tetragonal rutile SnO<sub>2</sub>, substitutional indium on the tin site adjacent to substitutional niobium on the tin site, charge +1, spin 1/2, about Cs symmetry, nucleus: Sn with 6 O at 1.99 to 2.16 Å, 2.16 Å from the atom with the most spin; HSE06 (remark: the isotropic part lacks core polarization); isotropic ¹¹⁹Sn hyperfine coupling constant A<sub>iso</sub>: 113 MHz; ¹¹⁹Sn dipolar hyperfine coupling T (A∥ = a<sub>iso</sub> + 2T): 4.51 MHz